LAK predicts that ZrTiWN3 (P3m1) has a density of states within about 0.2 eV of the Fermi level of 0.427 states/eV per atom.

MACE-MPA-0 (machine-learned potential) predicts that TaNb2W4Al (P4/mmm) has an energy of formation of 0.02 eV per atom.